First-principles data

With mBJ, we obtain for NiC2N2SeS (Cm, monoclinic) a net magnetic moment μ of 0.29 Bohr magnetons per atom. Calculations on In3Al5P6As2 (R3m, rhombohedral) with HSE06 yield a calculated bandgap energy of 1.35 eV. With SevenNet-l3i5 (machine-learned potential), we obtain for Tl4GeBi2S (I-42m, tetragonal) a G_Hill of 4.40 GPa, a VRH Young's modulus of 12.69 GPa, an elastic modulus C11 of 40.25 GPa, an elastic modulus C12 of 31.54 GPa, an elastic modulus C13 of 37.84 GPa and an elastic modulus C33 of 49.51 GPa. With r2SCAN, we obtain for BaPb3Se4 (Cmmm, orthorhombic) a calculated bandgap energy of 1.15 eV. With HSE06, we obtain for Ti (P6/mmm, hexagonal) (+1.5% axial strain along [0001] at fixed cross-section) (remark: without LO-TO splitting) a highest-frequency Γ mode without LO–TO splitting of 244 cm-1. With HSE06, we obtain for Sr2Au3Ge (R-3m) (-0.75% biaxial strain in the (0001) plane) a calculated bandgap energy of 0.00 eV. With HSE06, we obtain for CaSn3O4 (P-62c, hexagonal) a calculated min. direct gap of 2.106 eV. Calculations on Cu2ZnIn2Se3S2 (Cm) with r2SCAN (remark: doubtful: the gap is so narrow that the bands may be inverted) yield an electron band mass of 0.08 m_0. Calculations on ZnSiSb2 (I-42d) (-0.5% biaxial strain in the (100) plane) with HSE06 yield a c of 11.88 Å, a mass density of 5.099 g/cc, a mean NN distance of 2.598 Å, a d_min(Zn–first shell) of 2.640 Å, a d_max from Zn to its first coordination shell of 2.641 Å and a perpendicular strain ε⊥ along the (100) normal of 0.444 %. Calculations on NaCdSb (P6_3/mmc, hexagonal) with PBEsol (remark: without LO-TO splitting) yield a highest-frequency Γ mode without LO–TO splitting of 174 cm-1. Calculations on Hf3Al2B4 (R32) with HISS yield an electronic density of states near the Fermi level (within about 0.2 eV) of 0.107 states/eV per atom. Calculations on La2PtAl3 (R-3m, rhombohedral) with MACE-MPA-0 (machine-learned potential) yield a formation enthalpy of -0.73 eV per atom. Calculations on Mg2CuAlSe4 (I-42m, tetragonal) (-1.5% equibiaxial strain in (100)) with r2SCAN yield a strain energy per atom of 2.156 meV atom⁻¹ and a mean biaxial stress (tension positive) of -0.976 GPa. With HSE06, we obtain for V2TaNbC4 (P2/m, monoclinic) a volume per atom of 9.9 Å³/atom. Calculations on PbCu2SiSe2Te2 (C2, monoclinic) with HSE06 yield a mass density of 6.085 g/cc, a mean NN distance of 2.493 Å, a length of lattice vector a of 9.512 Å, a c of 6.376 Å, a cell angle beta (conventional cell) of 128.7 deg and an average distance from the Pb site to its 12 nearest neighbors of 3.617 Å. Calculations on Ir2Ga3 (P-3m1, trigonal) with vdW-DF-C09 yield a formation enthalpy of -0.30 eV per atom.